crystal	symmetry	functional	result
Li6IrO6	R-3	DFT-r2SCAN	nearest neighbours (Li–O) 1.93 Å; nearest neighbours (Ir–O) 1.94 Å
PdPt3Si2	Pmc2_1	DFT-r2SCAN	nearest neighbours (Pt–Si) 2.33 Å; nearest neighbours (Pd–Si) 2.46 Å
V2SiO7	P6_3/m	DFT-r2SCAN	nearest neighbours (V–O) 1.69 Å; nearest neighbours (Si–O) 1.77 Å
Mg3PdZn2	Cmmm	DFT-r2SCAN	nearest neighbours (Mg–Pd) 2.73 Å; nearest neighbours (Mg–Zn) 2.79 Å